The (10-10) surface of Y3ZnGa3Ge2 (P-62m) (18.3 Å film) was studied in WC (remark: doubtful: it includes the strain energy of another functional's geometry), where its surface energy σ equals 1.1 J/m^2. CoNiCu(100) surface (P4/nmm) (3.7 Å thick film) was studied in DFT-LDA (remark: doubtful: it includes the strain energy of another functional's geometry), where its surface energy σ equals 3.2 J/m^2. The (10-10) surface of HfOsAs (P-62m) (22.5 Å film) was studied in optB88-vdW (remark: doubtful: it includes the strain energy of another functional's geometry), where its surface energy σ equals 2.0 J/m^2. Within r²SCAN, Fe3Co3Ni(11-20) surface (R3m) (4.9 Å thick film) is found to have a surface energy σ of 2.4 J/m^2. Y3Sc2(001) surface (C2/c) (4.1 Å thick film) was studied in HISS (remark: doubtful: it includes the strain energy of another functional's geometry), where its surface energy σ equals 1.2 J/m^2. Within HSE, fergusonite LuNbO4(010) surface (C2/c) (10.8 Å thick film) is found to have a surface energy σ of 1.2 J/m^2. The (100) surface of CaPdNiAl5 (Imm2) (9.8 Å film) was studied in GGA-PBEsol, where its surface energy σ equals 1.4 J/m^2. Within PBEsol+SOC, KGdS2(11-20) surface (R-3m) (4.0 Å thick film) is found to have a surface energy σ of 0.6 J/m^2. Co3Ni2Al5(110) surface (P4/mmm) (8.0 Å thick film) was studied in PET-OMat-S (machine-learned potential), where its surface energy σ equals 1.9 J/m^2. The (100) surface of MnCo4Ni4 (I4/mmm) (11.1 Å film) was studied in GGA-PBEsol, where its surface energy σ equals 2.8 J/m^2. Within HSE12s, BaAg2Bi2(100) surface (P4/nmm) (4.9 Å thick film) (remark: doubtful: it includes the strain energy of another functional's geometry) is found to have a surface energy σ of 0.5 J/m^2. Within vdW-DF, Co4ZnAl5(110) surface (P4/mmm) (4.0 Å thick film) (remark: doubtful: it includes the strain energy of another functional's geometry) is found to have a surface energy σ of 1.7 J/m^2.